## SiGe3O8 (space group Immm)
rigid-ion Morse (force field) results
mixing enthalpy with respect to P42/mnm SiO$_2$ and P42/mnm GeO$_2$: 12.64 meV per atom